Simulation summary

[WC] tetragonal Ca1 Cu1 La2 (P4mm): computed band gap Eg = 0.00 eV
[hybrid DFT (HSE06)] tetragonal P1 Pd5 Sc1 (P4/mmm) (remark: without LO-TO splitting): highest Γ-point phonon frequency = 327 cm-1
[hybrid DFT (HSE06)] hexagonal Ag1 Cu1 Na2 Se2 (P-6m2): computed min. direct gap = 0.636 eV, orientationally averaged effective hole mass (harmonic average) = 0.181 m_e, Hill-averaged shear modulus GH = 15.60 GPa, E_Hill = 40.90 GPa, elastic modulus C11 = 97.12 GPa, elastic modulus C12 = 60.46 GPa
[DFT (r2SCAN)] tetragonal Hf3 Nb5 Ru4 (I4/mmm) (remark: without LO-TO splitting): highest Γ-point phonon frequency = 235 cm-1
[hybrid DFT (HSE06)] orthorhombic Ba2 O5 Rb1 Ta1 (Immm): computed band gap Eg = 4.80 eV
[DFT (r2SCAN)] PbSn2ZnTe4 (C2/m): softest optical mode frequency at q = 0 (negative if unstable) = -65.86 cm-1
[DFT (r2SCAN)] Cu3Au-type Ni3In, -1.2% [001] uniaxial strain: cell volume per atom = 12.6 Å^3/atom
[DFT (LDA)] rhombohedral As1 Cs4 P1 Zn1 (R3m): formation energy = -0.46 eV per atom
[DFT (r2SCAN)] triclinic TiAl3 (titanium trialuminide) (P-1): cell volume per atom = 15.7 Å^3/atom
[PET-MAD-S 1.6 (machine-learned potential)] tetragonal Ge5 S2 Se3 (I4/mmm): formation energy = -0.14 eV per atom
[DFT-PBEsol] TiRuGe (P-62m): compression modulus = 203 GPa
[r2SCAN+D4] tetragonal Ag1 Cu2 P1 S4 (I-42m): formation energy = -0.40 eV per atom
[BEEF-vdW] tetragonal Ga1 K1 Te2 (I-42d): cell volume per atom = 38.2 Å^3/atom
[r2SCAN+D3(BJ)] CdI2-type hafnium disulfide, 1 GPa: softest optical mode frequency at q = 0 (negative if unstable) = 163.0 cm-1, average lattice thermal conductivity at room temperature = 14.77 W m⁻¹ K⁻¹, κ_lat ⊥ c at room temperature = 19.98 W m⁻¹ K⁻¹, κph ∥ c at room temperature = 4.338 W m⁻¹ K⁻¹, isotropic average of the lattice thermal conductivity tensor at room temperature in the absence of isotopic disorder = 14.90 W m⁻¹ K⁻¹
[hybrid DFT (HSE06)] cubic Al1 Co1 Ir1 Zr1 (F-43m): formation energy = -0.98 eV per atom
[hybrid DFT (HSE06)] hexagonal Ga1 Hf2 P1 (P63/mmc): computed band gap Eg = 0.00 eV
[GFN1-xTB (tight binding)] orthorhombic C6 Ge5 W1 (C222), 12 GPa: N(E) within ~0.4 eV of EF = 0.358 states/eV per atom
[DFT (LDA)] monoclinic Al2 Au2 Ti1 Zr1 (C2/m): N(E) within ~0.4 eV of EF = 0.810 states/eV per atom
[DFT (r2SCAN)] tetragonal Cu1 Sn1 Y2 (P4/mmm): softest optical mode frequency at q = 0 (negative if unstable) = 19.96 cm-1
[DFT (r2SCAN)] monoclinic Br1 I2 Lu1 (P21/m): theoretical density = 5.338 g/cc, nearest-neighbor distance averaged over all atoms = 2.942 Å, cell length a = 8.567 Å, cell parameter along the b axis = 3.925 Å, c-axis length = 10.11 Å, angle β between the conventional lattice vectors a and c = 111.5 °
[PET-MAD-S 1.6 (machine-learned potential)] KRbNaInF6 (F-43m) (remark: doubtful: the cell and its end members may not have kept one structure): excess enthalpy over a mechanical mixture of Fm-3m Rb2NaInF6 and Fm-3m K2NaInF6 = 1.223 meV atom⁻¹
[HSE03] Lu2B (Fm-3m): N(E) within ~0.2 eV of EF = 0.316 states/eV per atom, ⟨vF⟩ = 5.828 10⁵ m/s, Hill-averaged shear modulus GH = 42.06 GPa, E_Hill = 107.8 GPa, Poisson's ratio (Voigt–Reuss–Hill average) = 0.281, polycrystalline longitudinal sound velocity = 3.766 km/s
[DFT-PBEsol] rhombohedral Gd1 K1 Te2 (R-3m), +0.8% [0001] uniaxial strain: softest optical mode frequency at q = 0 (negative if unstable) = 86.68 cm-1
[DFT-PBEsol] BiInO2S (P4mm): compression modulus = 92 GPa